{"compound": "BaCaSnSb2", "space_group": "Cmc2_1, No. 36", "method": "r2SCAN+rVV10", "a-axis hole effective mass [m_e]": 0.20, "hole effective mass along c [m_e]": 0.31, "hole effective mass along the b axis [m_e]": 3.4}
{"compound": "Ca2AlSbO6", "space_group": "P2_1/c, No. 14", "method": "r2SCAN meta-GGA", "m_h* (6° from c) [m_e]": 2.1, "m_h at 6° to the (100) plane normal [m_e]": 2.1, "hole effective mass along the b axis [m_e]": 3.1}
{"compound": "Cs6H2ClF3", "space_group": "C2/m", "method": "r2SCAN+rVV10", "hole effective mass along the b axis [m_e]": 9.0, "m_h* (5° from c) [m_e]": 28}
{"compound": "BaMgBe2Cl8", "space_group": "R-3, No. 148", "method": "r2SCAN meta-GGA", "valence-band hole effective mass within the ab plane [m_e]": 9.6, "hole effective mass along c [m_e]": 11}
{"compound": "Tl2BaNbCl8", "space_group": "P2/m, No. 10", "method": "r2SCAN+rVV10", "effective hole mass m_h parallel to [10−1] [m_e]": 13}
{"compound": "Ge3Ir2Te3", "space_group": "R-3, No. 148", "method": "r2SCAN meta-GGA", "valence-band hole effective mass within the ab plane [m_e]": 0.15, "hole effective mass along c [m_e]": 0.16}
{"compound": "TiTaO4", "space_group": "I4_1md, No. 109", "method": "r2SCAN+U", "valence-band hole effective mass within the ab plane [m_e]": 3.3}
{"compound": "RbTlAg2Cl6", "space_group": "R3, No. 146", "method": "r2SCAN+rVV10", "valence-band hole effective mass within the ab plane [m_e]": 2.5, "hole effective mass along c [m_e]": 1.5}
{"compound": "K2Ag2BaCl6", "space_group": "C2/m", "method": "r2SCAN+rVV10", "hole effective mass along the b axis [m_e]": 1.8, "m_h at 20° to [100] [m_e]": 3.8, "hole mass 20° off the ab-plane normal [m_e]": 13}
{"compound": "SrPuN2", "space_group": "R-3m, No. 166", "method": "r2SCAN meta-GGA", "valence-band hole effective mass within the ab plane [m_e]": 1.9, "hole effective mass along c [m_e]": 0.62}
{"compound": "SrNbO2N (strontium niobium oxynitride)", "space_group": "Ima2, No. 46", "method": "r2SCAN meta-GGA", "a-axis hole effective mass [m_e]": 0.21, "hole effective mass along the b axis [m_e]": 1.6, "hole effective mass along c [m_e]": 18}
{"compound": "Bi2MnTe4 (manganese bismuth telluride)", "space_group": "C2/m, No. 12", "method": "r2SCAN+rVV10", "m_h* (12° from c) [m_e]": 0.55, "hole effective mass along the b axis [m_e]": 1.4, "m_h at 12° to the (100) plane normal [m_e]": 1.8}
{"compound": "Cs3Bi2F9", "space_group": "P321, No. 150", "method": "r2SCAN meta-GGA", "valence-band hole effective mass within the ab plane [m_e]": 1.1, "hole effective mass along c [m_e]": 5.8}
{"compound": "K3ReS4", "space_group": "Cmc2_1, No. 36", "method": "r2SCAN+rVV10", "hole effective mass along c [m_e]": 4.2, "hole effective mass along the b axis [m_e]": 5.7, "a-axis hole effective mass [m_e]": 6.0}
{"compound": "ordered K1.5Na0.5ZnF4", "space_group": "P-3m1, No. 164", "method": "r2SCAN meta-GGA", "valence-band hole effective mass within the ab plane [m_e]": 8.8}
{"compound": "ZnMnAs2O7", "space_group": "P2_1/c, No. 14", "method": "r2SCAN+U", "hole effective mass along the b axis [m_e]": 2.8, "a-axis hole effective mass [m_e]": 8.8}